With HSE06, we obtain for Gd3ZnAlS7 (P63, hexagonal) a computed E_g^dir of 3.31 eV.
Calculations on In2TeSe4 (I4/m) with GW (G0W0@r²SCAN) yield a computed E_g^dir of 2.47 eV, a Z factor at the valence band edge of 0.76, a quasiparticle renormalization factor Z at the CBM of 0.79, a computed band gap with SOC of 2.26 eV and a computed direct gap E_g,dir with spin-orbit coupling included of 2.43 eV.